{"formula": "MoSi₄W", "sg": "P4/nmm", "xc": "hybrid DFT (HSE06)", "atomic volume [Å^3/atom]": 13.3}